GAM predicts that Sb$_2$STe$_2$ (R$\bar{3}$m, no. 166) has a calculated energy band gap of 0.3 eV.

rVV10 gives C6H8In2O4 (P-1) an atomic volume of 11 A^3/atom.

DFT-PBEsol gives Pb2HgSeTe2 (I4/mmm) (remark: without LO-TO splitting) a top zone-centre optical mode of 161 cm^-1.

optB88-vdW gives Sn$_3$Ge$_7$C$_2$ (Cm, no. 8) an enthalpy of formation of 0.4 eV atom⁻¹.